Compound & Symmetry & measured & Functional & Energy required to separate the solid into free neutral atoms [eV per atom] \\
\hline
orthorhombic Lu-Ni compound LuNi & Pnma & - & r2SCAN+rVV10 & 5.20 \\
triclinic AgPd(IO3)3 & P-1 & - & r2SCAN+rVV10 & 3.04 \\
orthorhombic yttrium trifluoride & - & cohesive energy 6.14 eV per atom (heats of formation) & r2SCAN & 6.18 \\
rock-salt lanthanum monotelluride & Fm-3m & - & r2SCAN+rVV10 & 5.21 \\
cubic Bi12TiO20 (bismuth titanium oxide) & I23 & - & r2SCAN & 4.18 \\
tetragonal Mo5Si3 & I4/mcm & - & r2SCAN & 5.67 \\
cubic europium (Eu) & Im-3m & Eu (bcc, Im-3m): cohesive energy 43 kcal/mol, or 1.86 eV per atom (atomization enthalpy at 298 K) & r2SCAN & 2.18 \\
orthorhombic strontium tetraborate (SrB4O7) & Pmn21 & - & r2SCAN+rVV10 & 6.81 \\